Calculated properties

r2SCAN shifted to the HSE06 gap + spin-orbit coupling run on PbAc2I2 in R-3m finished: calculated offset of the absorption onset above the band gap = 0.32 eV, photon energy at which the direct absorption coefficient reaches 10 μm⁻¹ = 0.81 eV, coefficient of direct absorption for 589 nm light = 14 per μm, limiting efficiency of a 0.5-micrometre-thick solar cell based on the direct absorption spectrum = 8.8 %
r2SCAN+U shifted to the HSE06 gap run on MnNa₂O₂ in C2/c finished: calculated offset of the absorption onset above the band gap = 0.19 eV, photon energy at which the direct absorption coefficient reaches 10 μm⁻¹ = 4.95 eV, coefficient of direct absorption for 589 nm light = 0.00 per μm, limiting efficiency of a 0.5-micrometre-thick solar cell based on the direct absorption spectrum = 11.4 %
r2SCAN shifted to the HSE06 gap run on RuUS₃ in Pnma finished: calculated offset of the absorption onset above the band gap = 0.05 eV, photon energy at which the direct absorption coefficient reaches 10 μm⁻¹ = 1.85 eV, coefficient of direct absorption for 589 nm light = 35 per μm, limiting efficiency of a 0.5-micrometre-thick solar cell based on the direct absorption spectrum = 28.8 %
r2SCAN shifted to the HSE06 gap run on PuSc₂Na₃S₆ in C2/m finished: calculated offset of the absorption onset above the band gap = 0.18 eV, photon energy at which the direct absorption coefficient reaches 10 μm⁻¹ = 3.19 eV, coefficient of direct absorption for 589 nm light = 0.00 per μm, limiting efficiency of a 0.5-micrometre-thick solar cell based on the direct absorption spectrum = 10.4 %
r2SCAN shifted to the HSE06 gap + spin-orbit coupling run on δ-PbCsI₃ finished: calculated offset of the absorption onset above the band gap = 0.03 eV, photon energy at which the direct absorption coefficient reaches 10 μm⁻¹ = 2.97 eV, coefficient of direct absorption for 589 nm light = 0.00 per μm, limiting efficiency of a 0.5-micrometre-thick solar cell based on the direct absorption spectrum = 11.5 %
r2SCAN+rVV10 shifted to the HSE06 gap run on La₂NI₃ in C2/m finished: calculated offset of the absorption onset above the band gap = 0.15 eV, photon energy at which the direct absorption coefficient reaches 10 μm⁻¹ = 4.15 eV, coefficient of direct absorption for 589 nm light = 0.00 per μm, limiting efficiency of a 0.5-micrometre-thick solar cell based on the direct absorption spectrum = 11.6 %
r2SCAN shifted to the HSE06 gap run on YAuOSe in P4/nmm finished: calculated offset of the absorption onset above the band gap = 0.04 eV, photon energy at which the direct absorption coefficient reaches 10 μm⁻¹ = 2.25 eV, coefficient of direct absorption for 589 nm light = 6.1 per μm, limiting efficiency of a 0.5-micrometre-thick solar cell based on the direct absorption spectrum = 30.9 %
r2SCAN shifted to the HSE06 gap + spin-orbit coupling run on CsLaTe2 in R-3m finished: calculated offset of the absorption onset above the band gap = 0.54 eV, photon energy at which the direct absorption coefficient reaches 10 μm⁻¹ = 2.76 eV, coefficient of direct absorption for 589 nm light = 0.00 per μm, limiting efficiency of a 0.5-micrometre-thick solar cell based on the direct absorption spectrum = 9.3 %
r2SCAN+rVV10 shifted to the HSE06 gap run on GeSe in R-3m finished: calculated offset of the absorption onset above the band gap = 0.50 eV, photon energy at which the direct absorption coefficient reaches 10 μm⁻¹ = 1.26 eV, coefficient of direct absorption for 589 nm light = 40 per μm, limiting efficiency of a 0.5-micrometre-thick solar cell based on the direct absorption spectrum = 1.9 %
r2SCAN shifted to the HSE06 gap run on U₂LaNa₃N₆ in C2/m finished: calculated offset of the absorption onset above the band gap = 0.47 eV, photon energy at which the direct absorption coefficient reaches 10 μm⁻¹ = 3.11 eV, coefficient of direct absorption for 589 nm light = 0.00 per μm, limiting efficiency of a 0.5-micrometre-thick solar cell based on the direct absorption spectrum = 7.2 %
r2SCAN+U shifted to the HSE06 gap run on ReCeBa₂O₆ in C2/m finished: calculated offset of the absorption onset above the band gap = 0.15 eV, photon energy at which the direct absorption coefficient reaches 10 μm⁻¹ = 1.58 eV, coefficient of direct absorption for 589 nm light = 41 per μm, limiting efficiency of a 0.5-micrometre-thick solar cell based on the direct absorption spectrum = 28.0 %
r2SCAN+rVV10 shifted to the HSE06 gap run on ordered LiSr₀.₅Ca₀.₅Bi in P3̄m1 finished: calculated offset of the absorption onset above the band gap = 0.50 eV, photon energy at which the direct absorption coefficient reaches 10 μm⁻¹ = 1.95 eV, coefficient of direct absorption for 589 nm light = 15 per μm, limiting efficiency of a 0.5-micrometre-thick solar cell based on the direct absorption spectrum = 16.3 %
r2SCAN+rVV10 shifted to the HSE06 gap run on SnPbK₂Sb₂ in P3m1 finished: calculated offset of the absorption onset above the band gap = 0.65 eV, photon energy at which the direct absorption coefficient reaches 10 μm⁻¹ = 0.92 eV, coefficient of direct absorption for 589 nm light = 52 per μm, limiting efficiency of a 0.5-micrometre-thick solar cell based on the direct absorption spectrum = 0.3 %
r2SCAN+rVV10 shifted to the HSE06 gap run on Sn2SiS4 in P21/c finished: calculated offset of the absorption onset above the band gap = 0.19 eV, photon energy at which the direct absorption coefficient reaches 10 μm⁻¹ = 3.15 eV, coefficient of direct absorption for 589 nm light = 0.00 per μm, limiting efficiency of a 0.5-micrometre-thick solar cell based on the direct absorption spectrum = 7.2 %
r2SCAN+rVV10 shifted to the HSE06 gap run on Cs4CdBi2 in R-3m finished: calculated offset of the absorption onset above the band gap = 0.75 eV, photon energy at which the direct absorption coefficient reaches 10 μm⁻¹ = 2.13 eV, coefficient of direct absorption for 589 nm light = 8.4 per μm, limiting efficiency of a 0.5-micrometre-thick solar cell based on the direct absorption spectrum = 14.5 %
r2SCAN shifted to the HSE06 gap run on Cu₂AcLa₃O₈ in P4mm finished: calculated offset of the absorption onset above the band gap = 0.59 eV, photon energy at which the direct absorption coefficient reaches 10 μm⁻¹ = 2.92 eV, coefficient of direct absorption for 589 nm light = 0.00 per μm, limiting efficiency of a 0.5-micrometre-thick solar cell based on the direct absorption spectrum = 8.7 %